Relaxed structures from a DFT study of Mg at the coincidence interface of Ru(0001) with O-terminated α-quartz SiO2(0001)

They can include metastable forms and reference structures, such as a clean host or a free molecule. Learned potentials proposed many of the starting structures, and made any amorphous part.

A periodic cell (MgO48Ru90Si20), relaxed in r2SCAN with the first 25 atoms held:
159
Lattice="9.4652 2.342 0 -6.7608 7.0261 0 0.3336 -0.0335 25.4261" pbc="T T T"
Si 2.09 1.326 21.896
Si 6.592 3.058 21.914
Si 3.557 6.033 21.892
Si -1.089 5.077 21.99
O 6.552 4.449 22.728
O 3.452 4.636 22.679
O 1.813 2.608 22.83
O -4.709 7.048 22.891
O 6.249 1.89 23.028
O -1.665 6.231 23.013
O 3.222 7.204 22.991
O -0.812 3.856 23.058
Ru -3.401 7.061 24.588
Ru -0.599 7.055 24.646
Ru 7.449 2.318 24.739
Ru -0.624 2.4 24.715
Ru 2.076 2.408 24.726
Ru 4.856 2.367 24.683
Ru -1.95 4.682 24.677
Ru 0.694 4.678 24.705
Ru 3.458 4.68 24.659
Ru 6.185 4.686 24.655
Ru 2.101 7.044 24.679
Ru -5.979 7.071 24.673
Ru 4.692 7.06 24.674
Ru 1.771 0.833 1.288
Ru -2.311 3.179 1.301
Ru 0.41 3.178 1.324
Ru 3.122 3.182 1.303
Ru 5.813 3.203 1.318
Ru 8.529 3.177 1.296
Ru -3.653 5.54 1.264
Ru -0.954 5.541 1.287
Ru 1.759 5.52 1.276
Ru 4.468 5.525 1.276
Ru -2.293 7.859 1.28
Ru 0.407 7.865 1.327
Ru 3.095 7.872 1.311
Ru -0.936 2.407 3.446
Ru 1.779 2.407 3.429
Ru 4.471 2.407 3.426
Ru 7.185 2.417 3.446
Ru -2.298 4.753 3.42
Ru 0.425 4.754 3.422
Ru 5.815 4.758 3.43
Ru -6.341 7.097 3.436
Ru -3.634 7.092 3.43
Ru -0.936 7.093 3.435
Ru 1.77 7.083 3.429
Ru 4.476 7.09 3.422
Ru 3.125 4.752 3.452
Ru 1.789 0.844 5.572
Ru -2.276 3.194 5.566
Ru 0.434 3.195 5.584
Ru 3.139 3.193 5.569
Ru 5.835 3.193 5.596
Ru 8.546 3.189 5.569
Ru -3.626 5.539 5.568
Ru -0.922 5.534 5.567
Ru 1.782 5.531 5.572
Ru 4.486 5.538 5.571
Ru -2.272 7.873 5.565
Ru 0.428 7.874 5.566
Ru 3.135 7.873 5.595
Ru 0.455 0.079 7.708
Ru -0.909 2.419 7.708
Ru 1.797 2.41 7.695
Ru 4.501 2.412 7.708
Ru 7.2 2.415 7.708
Ru -2.246 4.754 7.705
Ru 0.44 4.755 7.706
Ru 3.149 4.757 7.723
Ru 5.848 4.751 7.701
Ru -3.605 7.1 7.719
Ru -0.918 7.098 7.723
Ru 1.788 7.092 7.699
Ru 4.507 7.09 7.709
Ru -2.247 3.188 9.82
Ru 0.453 3.177 9.833
Ru 3.166 3.239 9.841
Ru 8.564 3.205 9.816
Ru -3.571 5.547 9.831
Ru 1.838 5.518 9.832
Ru 4.474 5.5 9.837
Ru 0.426 7.875 9.833
Ru 3.147 7.859 9.801
Ru 1.849 0.837 9.855
Ru 5.858 3.183 9.874
Ru -0.897 5.564 9.879
Ru -2.263 7.867 9.882
Ru 1.819 2.433 11.847
Ru 0.54 4.706 11.832
Ru -6.329 7.073 11.8
Ru 1.77 7.111 11.846
Ru 4.492 7.135 11.807
Ru -0.892 2.418 11.887
Ru 7.317 2.422 11.879
Ru 4.486 2.505 11.876
Ru -2.24 4.656 11.876
Ru 5.883 4.797 11.889
Ru -3.675 6.965 12.029
Ru -0.797 7.094 11.992
Mg 3.302 4.975 13.379
O -2.227 7.846 13.413
O -3.05 3.644 13.637
O 2.177 9.165 13.572
O -4.541 5.806 13.66
O 0.469 7.064 13.667
O 3.655 3.13 13.773
O 1.386 4.65 13.771
O -0.769 2.366 13.856
Si -0.329 1.024 14.623
Si 4.43 1.977 14.602
Si -3.966 4.596 14.57
Si 0.682 5.801 14.67
O 1.198 1.192 15.144
O 5.858 2.562 15.07
O 4.178 6.024 15.057
O -0.688 5.285 15.319
O 3.651 1.454 15.903
O 8.305 2.934 15.947
O -3.205 5.106 15.898
O 1.714 6.212 15.856
Si 2.113 1.462 16.433
Si 6.808 2.554 16.385
Si 3.218 6.136 16.409
Si -1.704 4.957 16.515
O -0.072 8.117 17.039
O 1.754 2.873 17.129
O -1.535 3.458 17.081
O 3.421 4.824 17.305
O 3.611 7.411 17.267
O 6.395 3.668 17.483
O -4.783 7.391 17.577
O -1.478 5.994 17.725
Si 2.422 3.893 18.183
Si 7.237 4.854 18.201
Si -0.79 7.351 18.265
Si -5.434 6.165 18.368
O 4.813 1.225 18.898
O 1.235 4.742 18.872
O 6.15 5.683 19.041
O 2.673 8.928 19.134
O -1.07 1.961 19.176
O 3.268 3.232 19.364
O -4.307 5.691 19.415
O 0.328 7.084 19.4
Si 1.142 5.855 20.047
Si -0.406 0.808 20.092
Si 4.299 2.213 20.054
Si -3.54 4.482 20.152
O 2.624 6.213 20.563
O 0.973 1.329 20.729
O 5.528 3.027 20.698
O -2.1 4.9 20.755
O 3.545 1.363 21.193
O 8.045 2.726 21.27
O 0.355 5.378 21.365
O 5.053 6.304 21.378

A periodic cell (MgO48Ru90Si20), relaxed in r2SCAN with the first 25 atoms held:
159
Lattice="9.4652 2.342 0 -6.7608 7.0261 0 0.3336 -0.0335 25.4261" pbc="T T T"
Si 2.09 1.326 21.896
Si 6.592 3.058 21.914
Si 3.557 6.033 21.892
Si -1.089 5.077 21.99
O 6.552 4.449 22.728
O 3.452 4.636 22.679
O 1.813 2.608 22.83
O -4.709 7.048 22.891
O 6.249 1.89 23.028
O -1.665 6.231 23.013
O 3.222 7.204 22.991
O -0.812 3.856 23.058
Ru -3.401 7.061 24.588
Ru -0.599 7.055 24.646
Ru 7.449 2.318 24.739
Ru -0.624 2.4 24.715
Ru 2.076 2.408 24.726
Ru 4.856 2.367 24.683
Ru -1.95 4.682 24.677
Ru 0.694 4.678 24.705
Ru 3.458 4.68 24.659
Ru 6.185 4.686 24.655
Ru 2.101 7.044 24.679
Ru -5.979 7.071 24.673
Ru 4.692 7.06 24.674
Ru 1.756 0.84 1.288
Ru -2.323 3.185 1.298
Ru 0.395 3.182 1.319
Ru 3.111 3.186 1.304
Ru 5.802 3.209 1.316
Ru 8.517 3.183 1.293
Ru -3.667 5.546 1.262
Ru -0.967 5.547 1.286
Ru 1.747 5.526 1.279
Ru 4.456 5.531 1.28
Ru -2.306 7.865 1.277
Ru 0.394 7.869 1.327
Ru 3.081 7.877 1.31
Ru 0.391 0.088 3.43
Ru 1.749 2.416 3.426
Ru 4.441 2.419 3.431
Ru 7.154 2.43 3.439
Ru -2.326 4.766 3.414
Ru 0.392 4.766 3.42
Ru 3.093 4.761 3.435
Ru 5.787 4.769 3.427
Ru -3.664 7.106 3.426
Ru -0.967 7.105 3.43
Ru 1.737 7.096 3.431
Ru 4.45 7.103 3.423
Ru -0.967 2.419 3.458
Ru 1.739 0.871 5.588
Ru -2.325 3.214 5.563
Ru 0.382 3.214 5.569
Ru 3.091 3.212 5.568
Ru 5.787 3.213 5.592
Ru 8.498 3.209 5.563
Ru -3.679 5.56 5.562
Ru -0.971 5.554 5.581
Ru 1.734 5.552 5.567
Ru 4.437 5.558 5.565
Ru -2.323 7.896 5.568
Ru 0.376 7.891 5.564
Ru 3.088 7.895 5.572
Ru 0.384 0.11 7.691
Ru -0.975 2.44 7.702
Ru 1.726 2.439 7.704
Ru 4.437 2.432 7.732
Ru 7.139 2.443 7.699
Ru -2.326 4.78 7.692
Ru 0.368 4.779 7.695
Ru 3.092 4.781 7.712
Ru 5.783 4.778 7.695
Ru -3.669 7.14 7.72
Ru -0.988 7.137 7.715
Ru 1.721 7.132 7.698
Ru 4.431 7.126 7.703
Ru -2.308 3.195 9.805
Ru 0.321 3.189 9.826
Ru 3.105 3.25 9.844
Ru 8.493 3.262 9.821
Ru -3.7 5.602 9.816
Ru -0.981 5.603 9.842
Ru 1.754 5.564 9.794
Ru 4.412 5.582 9.829
Ru 0.35 7.901 9.835
Ru 3.068 7.909 9.8
Ru 1.757 0.883 9.87
Ru 5.778 3.212 9.869
Ru -2.336 7.907 9.906
Ru 0.381 0.108 11.835
Ru 1.708 2.477 11.844
Ru -2.339 4.744 11.788
Ru 0.41 4.763 11.794
Ru 5.751 4.846 11.843
Ru 1.672 7.123 11.829
Ru 4.412 7.209 11.84
Ru 7.214 2.489 11.874
Ru 3.021 4.793 11.921
Ru 4.41 2.592 11.951
Ru -3.728 7.025 12.02
Ru -0.843 7.12 11.994
Mg -1.111 2.679 13.001
O -2.205 8.01 13.373
O 8.744 2.979 13.455
O -2.87 3.525 13.525
O 1.537 4.584 13.555
O -4.454 5.609 13.699
O 0.58 7.015 13.652
O 3.977 3.358 13.828
Si 4.6 2.117 14.644
Si -3.578 4.564 14.598
Si 1.154 5.799 14.601
O -0.531 2.762 14.792
Si -0.18 1.241 14.935
O 1.415 1.032 15.131
O 6.102 2.488 15.101
O 2.474 6.383 15.313
O -2.409 5.33 15.395
O 5.017 6.052 15.65
O 0.165 5.299 15.763
O 3.808 1.565 15.932
O 8.551 2.705 16.074
Si 3.598 6.063 16.422
Si 2.29 1.325 16.458
Si 6.998 2.521 16.458
Si -1.247 5.011 16.486
O 3.337 4.631 17.105
O -1.431 3.57 17.171
O 0.066 8.129 17.167
O 1.767 2.602 17.309
O 6.563 3.727 17.443
O -4.576 7.078 17.419
O 3.573 7.164 17.585
O -1.411 6.052 17.714
Si -2.19 2.619 18.218
Si 2.411 3.824 18.153
Si -0.752 7.378 18.327
Si -5.411 6.115 18.404
O 1.259 4.75 18.822
O 4.822 1.262 18.901
O 6.107 5.766 18.987
O 2.704 9.095 19.027
O -1.108 2.09 19.293
O 3.301 3.305 19.386
O 0.308 7.077 19.506
O -4.36 5.765 19.58
Si 1.151 5.819 20.045
Si -0.413 0.874 20.09
Si 4.298 2.246 20.058
Si -3.557 4.502 20.172
O 2.622 6.208 20.572
O 0.967 1.356 20.748
O 5.529 3.048 20.708
O -2.108 4.897 20.767
O 3.543 1.383 21.19
O 8.045 2.718 21.256
O 0.368 5.298 21.355
O 5.064 6.257 21.392

A periodic cell (MgO48Ru91Si20), relaxed in r2SCAN with the first 25 atoms held:
160
Lattice="9.4652 2.342 0 -6.7608 7.0261 0 0.3336 -0.0335 25.4261" pbc="T T T"
Si 2.09 1.326 21.896
Si 6.592 3.058 21.914
Si 3.557 6.033 21.892
Si -1.089 5.077 21.99
O 6.552 4.449 22.728
O 3.452 4.636 22.679
O 1.813 2.608 22.83
O -4.709 7.048 22.891
O 6.249 1.89 23.028
O -1.665 6.231 23.013
O 3.222 7.204 22.991
O -0.812 3.856 23.058
Ru -3.401 7.061 24.588
Ru -0.599 7.055 24.646
Ru 7.449 2.318 24.739
Ru -0.624 2.4 24.715
Ru 2.076 2.408 24.726
Ru 4.856 2.367 24.683
Ru -1.95 4.682 24.677
Ru 0.694 4.678 24.705
Ru 3.458 4.68 24.659
Ru 6.185 4.686 24.655
Ru 2.101 7.044 24.679
Ru -5.979 7.071 24.673
Ru 4.692 7.06 24.674
Ru 1.76 0.843 1.286
Ru -2.322 3.19 1.298
Ru 0.398 3.186 1.321
Ru 3.112 3.19 1.301
Ru 5.804 3.213 1.313
Ru 8.52 3.186 1.291
Ru -3.664 5.547 1.26
Ru 1.748 5.529 1.273
Ru 4.458 5.535 1.275
Ru -0.964 5.55 1.282
Ru -2.303 7.87 1.277
Ru 0.397 7.874 1.325
Ru 3.084 7.883 1.306
Ru 0.393 0.095 3.431
Ru -0.963 2.429 3.437
Ru 1.754 2.429 3.424
Ru 4.446 2.428 3.423
Ru 7.161 2.438 3.437
Ru -2.323 4.775 3.414
Ru 0.4 4.777 3.42
Ru 3.099 4.773 3.429
Ru 5.792 4.782 3.426
Ru -3.658 7.114 3.416
Ru -0.962 7.115 3.424
Ru 1.744 7.104 3.425
Ru 4.454 7.112 3.417
Ru 1.747 0.885 5.561
Ru -2.314 3.228 5.559
Ru 0.39 3.227 5.564
Ru 3.096 3.228 5.557
Ru 5.798 3.228 5.567
Ru 8.504 3.226 5.558
Ru -3.667 5.57 5.554
Ru -0.964 5.569 5.555
Ru 1.742 5.567 5.561
Ru 4.445 5.571 5.557
Ru -2.313 7.909 5.56
Ru 0.39 7.91 5.559
Ru 3.095 7.909 5.564
Ru 0.392 0.127 7.689
Ru -0.967 2.474 7.697
Ru 1.738 2.466 7.684
Ru 4.449 2.464 7.699
Ru 7.138 2.465 7.699
Ru -2.315 4.802 7.696
Ru 0.382 4.8 7.696
Ru 3.099 4.805 7.702
Ru 5.792 4.803 7.693
Ru -3.669 7.145 7.687
Ru -0.965 7.147 7.692
Ru 1.738 7.145 7.691
Ru 4.446 7.133 7.686
Ru 1.75 0.914 9.82
Ru -2.324 3.245 9.839
Ru 0.38 3.244 9.847
Ru 3.085 3.262 9.825
Ru 5.796 3.251 9.847
Ru 8.494 3.273 9.81
Ru -3.684 5.589 9.819
Ru -0.969 5.606 9.834
Ru 1.741 5.592 9.819
Ru -2.311 7.935 9.836
Ru 0.378 7.94 9.828
Ru 3.099 7.936 9.79
Ru 4.43 5.59 9.85
Ru 0.332 0.112 11.802
Ru 4.383 2.482 11.839
Ru -2.328 4.826 11.834
Ru 0.375 4.873 11.841
Ru -3.662 7.141 11.835
Ru 1.725 7.141 11.831
Ru -0.968 2.499 11.899
Ru 1.751 2.483 11.857
Ru 7.211 2.479 11.866
Ru 3.033 4.804 11.897
Ru 5.788 4.827 11.884
Ru -1.027 7.176 11.916
Ru 4.447 7.191 11.859
O 8.667 2.11 13.507
O 0.698 6.325 13.482
O 3.665 2.34 13.785
O -4.666 5.161 13.818
O -0.913 2.384 13.882
O 5.726 4.975 13.931
O -1.8 7.076 13.867
O 2.586 4.694 14.043
Si -0.53 0.986 14.571
Si 4.423 1.26 14.735
Si 1.36 5.525 14.714
Si 5.58 6.412 14.689
Mg 4.25 3.982 14.786
O 1.017 1.047 15.057
O -2.501 4.659 15.249
O 5.47 2.387 15.446
O 0.182 4.697 15.473
O 8.075 2.914 15.871
O 4.64 5.847 15.933
O 2.046 6.476 15.86
O 3.46 0.862 15.965
Si -1.237 4.681 16.251
Si 1.903 0.905 16.387
Si 6.682 2.541 16.547
Si 3.252 5.914 16.774
O 2.993 4.32 17.045
O -5.192 6.555 17.139
O -1.311 3.356 17.169
O -1.387 5.979 17.222
O 0.015 8.189 17.328
O 1.629 2.136 17.412
O 6.347 3.767 17.537
O 3.425 6.709 18.132
Si 2.497 3.252 18.188
Si -0.587 6.986 18.202
Si -2.214 2.57 18.252
Si 3.848 8.215 18.531
O 3.813 2.573 18.791
O 0.671 6.22 18.823
O 6.171 5.876 18.945
O 2.569 8.944 19.172
O -1.188 1.977 19.339
O 1.665 3.95 19.378
O -1.487 7.566 19.406
O -4.35 5.835 19.538
Si 4.546 1.847 20.028
Si 1.31 5.392 20.032
Si -0.433 0.818 20.162
Si -3.553 4.56 20.16
O 5.593 2.915 20.646
O 2.615 6.13 20.591
O 0.982 1.315 20.721
O -2.114 4.915 20.771
O 3.533 1.369 21.169
O 0.331 5.337 21.299
O 5.048 6.283 21.343
O 8.085 2.708 21.377

A slab (MgO48Ru90Si20), relaxed in r2SCAN with the first 25 atoms held:
159
Lattice="9.4652 2.342 0 -6.7608 7.0261 0 0 0 37.14" pbc="T T F"
Si 2.09 1.326 15.209
Si 6.592 3.058 15.228
Si 3.557 6.033 15.206
Si -1.089 5.077 15.303
O 6.552 4.449 16.041
O 3.452 4.636 15.992
O 1.813 2.608 16.143
O -4.709 7.048 16.205
O 6.249 1.89 16.342
O -1.665 6.231 16.326
O 3.222 7.204 16.305
O -0.812 3.856 16.372
Ru -3.401 7.061 17.901
Ru -0.624 2.4 18.028
Ru 2.076 2.408 18.04
Ru 4.856 2.367 17.996
Ru -1.95 4.682 17.99
Ru 0.694 4.678 18.018
Ru 3.458 4.68 17.973
Ru 6.185 4.686 17.969
Ru 2.101 7.044 17.993
Ru -5.979 7.071 17.987
Ru -0.599 7.055 17.959
Ru 4.692 7.06 17.988
Ru 7.449 2.318 18.052
O -1.026 1.634 6.491
O 3.566 2.668 6.598
O -4.177 4.889 6.568
O 0.578 6.059 6.554
O -0.003 7.234 7.495
O -1.491 2.723 7.585
O 3.1 3.803 7.642
O -4.786 6.007 7.561
Si -0.612 1.431 8.041
Si 4.044 2.576 8.142
Si -3.846 4.816 8.147
Si 0.899 6.046 8.139
O 0.886 1.582 8.555
O 5.556 2.832 8.571
O -2.42 5.201 8.746
O 2.343 6.383 8.727
O 8.148 2.682 8.989
O 4.933 6.062 9.118
O 3.42 1.505 9.174
O 0.186 5.01 9.151
Si 6.694 2.539 9.67
Si 1.92 1.339 9.763
Si -1.275 4.87 9.827
Si 3.468 5.969 9.801
O -0.18 8.072 10.273
O -1.436 3.369 10.399
O 3.211 4.478 10.374
O -4.977 6.908 10.44
O 1.65 2.445 10.915
O 6.555 3.592 10.893
O -1.414 5.909 11.065
O 3.398 6.967 11.068
Si 2.361 3.744 11.548
Si -2.2 2.537 11.559
Si -0.808 7.321 11.562
Si -5.543 6.021 11.673
O 4.78 1.182 12.21
O 1.246 4.711 12.203
O 6.138 5.78 12.27
O 2.643 9.062 12.37
O -1.113 2.09 12.662
O 3.357 3.323 12.733
O -4.343 5.784 12.744
O 0.351 7.097 12.67
Si 1.144 5.862 13.339
Si -0.417 0.859 13.431
Si 4.316 2.205 13.367
Si -3.561 4.538 13.432
O 2.6 6.241 13.905
O 0.983 1.334 14.05
O 5.572 2.991 13.991
O -2.129 4.923 14.083
O 3.551 1.375 14.516
O 8.067 2.718 14.622
O 5.039 6.296 14.644
O 0.337 5.39 14.655
Ru -0.609 0.802 20.036
Ru 2.096 0.803 20.025
Ru -1.986 3.145 20.043
Ru 3.447 3.147 20.043
Ru -3.327 5.504 20.006
Ru -0.628 5.507 20.026
Ru 2.084 5.485 20.019
Ru 4.795 5.493 20.021
Ru -1.968 7.827 20.02
Ru 3.419 7.838 20.049
Ru 0.734 3.143 20.06
Ru 6.141 3.169 20.057
Ru 0.733 7.832 20.069
Ru -0.622 2.369 22.182
Ru 2.092 2.371 22.188
Ru 4.784 2.37 22.168
Ru 7.5 2.381 22.186
Ru -1.983 4.719 22.158
Ru 0.741 4.718 22.165
Ru 3.437 4.715 22.172
Ru 6.13 4.723 22.174
Ru 2.083 7.046 22.173
Ru -6.028 7.065 22.176
Ru -3.32 7.058 22.162
Ru -0.624 7.057 22.17
Ru 4.789 7.055 22.165
Ru -0.617 0.813 24.331
Ru 2.088 0.812 24.321
Ru -1.971 3.155 24.317
Ru 0.733 3.153 24.321
Ru 3.435 3.155 24.317
Ru 6.141 3.153 24.321
Ru -3.325 5.498 24.313
Ru -0.621 5.497 24.31
Ru 2.084 5.494 24.332
Ru 4.788 5.5 24.316
Ru -1.973 7.837 24.332
Ru 0.732 7.838 24.318
Ru 3.436 7.836 24.32
Ru 4.786 2.376 26.449
Ru -1.97 4.72 26.446
Ru 0.732 4.712 26.448
Ru 6.144 4.715 26.446
Ru 4.786 7.058 26.448
Ru -0.615 2.375 26.452
Ru 2.085 2.374 26.468
Ru 7.498 2.376 26.458
Ru 3.436 4.712 26.454
Ru -6.023 7.061 26.451
Ru -3.326 7.061 26.45
Ru -0.624 7.06 26.453
Ru 2.086 7.053 26.454
Ru -0.613 0.812 28.592
Ru 2.086 0.837 28.584
Ru 0.753 3.142 28.584
Ru 3.417 3.144 28.583
Ru -1.972 3.166 28.574
Ru 6.15 3.157 28.58
Ru -3.333 5.491 28.575
Ru -0.625 5.503 28.58
Ru 2.081 5.493 28.592
Ru 4.8 5.492 28.573
Ru -1.973 7.844 28.594
Ru 0.733 7.839 28.582
Ru 3.435 7.831 28.581
Ru -0.676 2.377 30.629
Ru 4.847 2.383 30.634
Ru 7.481 2.381 30.639
Ru -1.981 4.747 30.625
Ru 6.17 4.71 30.624
Ru 0.698 4.759 30.633
Ru 3.468 4.765 30.63
Ru -6.051 7.006 30.633
Ru -3.297 7.011 30.629
Ru -0.618 7.043 30.638
Ru 4.769 7.035 30.625
Ru 2.1 7.069 30.638
Mg 2.086 2.375 31.166

A slab (MgO48Ru91Si20), relaxed in r2SCAN with the first 25 atoms held:
160
Lattice="9.4652 2.342 0 -6.7608 7.0261 0 0 0 37.14" pbc="T T F"
Si 2.09 1.326 15.209
Si 6.592 3.058 15.228
Si 3.557 6.033 15.206
Si -1.089 5.077 15.303
O 6.552 4.449 16.041
O 3.452 4.636 15.992
O 1.813 2.608 16.143
O -4.709 7.048 16.205
O 6.249 1.89 16.342
O -1.665 6.231 16.326
O 3.222 7.204 16.305
O -0.812 3.856 16.372
Ru -3.401 7.061 17.901
Ru -0.624 2.4 18.028
Ru 2.076 2.408 18.04
Ru 4.856 2.367 17.996
Ru -1.95 4.682 17.99
Ru 0.694 4.678 18.018
Ru 3.458 4.68 17.973
Ru 6.185 4.686 17.969
Ru 2.101 7.044 17.993
Ru -5.979 7.071 17.987
Ru -0.599 7.055 17.959
Ru 4.692 7.06 17.988
Ru 7.449 2.318 18.052
O -1.025 1.63 6.493
O 3.566 2.668 6.601
O -4.175 4.886 6.569
O 0.579 6.06 6.556
O -0.002 7.233 7.497
O -1.49 2.722 7.585
O 3.1 3.803 7.644
O -4.784 6.005 7.561
Si -0.611 1.43 8.043
Si 4.044 2.577 8.145
Si -3.844 4.815 8.149
Si 0.901 6.046 8.141
O 0.888 1.581 8.555
O 5.557 2.834 8.573
O -2.418 5.2 8.748
O 2.344 6.384 8.729
O 8.149 2.683 8.993
O 4.934 6.062 9.121
O 3.421 1.506 9.177
O 0.187 5.01 9.153
Si 6.694 2.539 9.672
Si 1.92 1.339 9.764
Si -1.274 4.869 9.829
Si 3.469 5.97 9.803
O -0.182 8.072 10.273
O -1.435 3.367 10.4
O 3.211 4.478 10.376
O -4.976 6.908 10.441
O 1.649 2.445 10.916
O 6.555 3.591 10.896
O -1.413 5.908 11.067
O 3.397 6.967 11.069
Si 2.361 3.744 11.549
Si -2.2 2.537 11.56
Si -0.808 7.32 11.562
Si -5.543 6.022 11.674
O 1.245 4.71 12.205
O -1.981 8.206 12.212
O 6.137 5.782 12.27
O 2.642 9.063 12.37
O -1.114 2.091 12.664
O 3.358 3.322 12.733
O -4.344 5.785 12.747
O 0.353 7.098 12.669
Si 1.144 5.862 13.34
Si -0.417 0.859 13.432
Si 4.316 2.205 13.368
Si -3.562 4.538 13.433
O 2.6 6.241 13.905
O 0.984 1.334 14.049
O 5.572 2.991 13.991
O -2.129 4.923 14.083
O 3.551 1.375 14.517
O 8.067 2.718 14.623
O 5.039 6.296 14.645
O 0.337 5.392 14.655
Ru -0.61 0.801 20.036
Ru 2.095 0.8 20.029
Ru -1.986 3.145 20.041
Ru 3.448 3.147 20.046
Ru -3.328 5.505 20.004
Ru -0.628 5.506 20.025
Ru 2.084 5.486 20.018
Ru 4.794 5.492 20.019
Ru -1.967 7.825 20.02
Ru 3.419 7.838 20.049
Ru 0.734 3.143 20.063
Ru 6.14 3.169 20.056
Ru 0.733 7.831 20.069
Ru -0.624 2.37 22.184
Ru 2.092 2.371 22.173
Ru 4.785 2.371 22.171
Ru 7.499 2.381 22.185
Ru -1.985 4.717 22.159
Ru 0.739 4.717 22.168
Ru 3.438 4.715 22.176
Ru 6.13 4.724 22.177
Ru 2.084 7.047 22.173
Ru -6.028 7.063 22.178
Ru -3.32 7.057 22.165
Ru -0.623 7.057 22.169
Ru 4.791 7.055 22.168
Ru -0.618 0.812 24.317
Ru 2.087 0.808 24.321
Ru -1.972 3.155 24.319
Ru 0.732 3.154 24.319
Ru 3.438 3.156 24.318
Ru 6.139 3.154 24.323
Ru -3.326 5.496 24.315
Ru -0.623 5.494 24.31
Ru 2.086 5.495 24.319
Ru 4.787 5.498 24.324
Ru -1.973 7.837 24.317
Ru 0.732 7.837 24.316
Ru 3.437 7.834 24.322
Ru 0.728 4.716 26.449
Ru -0.619 7.056 26.447
Ru -0.619 2.373 26.454
Ru 2.083 2.374 26.452
Ru 4.791 2.372 26.453
Ru 7.495 2.369 26.455
Ru -1.971 4.718 26.451
Ru 3.438 4.716 26.465
Ru 6.14 4.717 26.459
Ru -6.027 7.059 26.454
Ru -3.321 7.06 26.451
Ru 2.084 7.057 26.451
Ru 4.788 7.057 26.461
Ru -0.619 0.814 28.589
Ru 2.084 0.812 28.589
Ru 3.439 3.146 28.58
Ru 6.142 3.146 28.581
Ru -1.966 3.161 28.579
Ru 0.735 3.154 28.589
Ru -3.315 5.502 28.582
Ru -0.623 5.498 28.598
Ru 2.076 5.5 28.58
Ru 4.79 5.496 28.599
Ru -1.967 7.84 28.6
Ru 0.733 7.834 28.599
Ru 3.429 7.84 28.581
Ru -0.627 2.383 30.635
Ru 2.094 2.377 30.636
Ru 4.79 2.385 30.645
Ru 7.493 2.379 30.64
Ru -1.981 4.713 30.646
Ru 0.736 4.713 30.639
Ru 3.392 4.694 30.643
Ru 6.185 4.689 30.641
Ru -6.031 7.05 30.635
Ru -3.325 7.057 30.638
Ru -0.62 7.059 30.643
Ru 2.095 7.054 30.645
Ru 4.791 7.109 30.642
Mg 4.792 5.495 32.768
